Calculated properties

When the (011) surface of BaLaAgSe3 (Cmcm) is calculated with r2SCAN+rVV10, the surface formation energy is 0.59 J/m².
We ran r2SCAN+U on MoGdBa2O6 (C2/m, #12) and found that its ρ_calc is 6.83 g cm⁻³ and its energy above the lowest-energy combination of other phases is -18 meV atom⁻¹.
When FeCaO2 (P-421m, #113) is calculated with r2SCAN, with HSE06's ε∞, the low-frequency dielectric constant is 14.7.
When Mo7Nb8MgO32 (Cm, #8) is calculated with r2SCAN+U, the maximum magnetic moment on an individual atom is 1.70 μ_B, the J_s is 0.04 T and the energy of the lowest non-ferromagnetic order relative to the ferromagnetic state is -37 meV per magnetic atom.
We ran DFT (PBEsol) on the (10-11) facet of Sn3Zr5O (P63/mcm, #193) and found that its surface formation energy is 1.66 J/m².
When a B atom occupying a C lattice site in hafnium carbodiimide (Hf(CN2)2) (Pbcn, #60) is calculated with the study of a defect (r2SCAN, along one configuration coordinate), the Huang–Rhys parameter S of the defect center is 7.7 and the room-temperature linewidth of the acceptor emission band is 0.625 eV.
When RhAlSi (P21/m) is calculated with DFT (r2SCAN), the total magnetic moment per atom is 0.00 μB/atom.
We ran r2SCAN+rVV10 on the (110) facet of chalcopyrite zinc silicon phosphide and found that its surface formation energy is 1.12 J/m².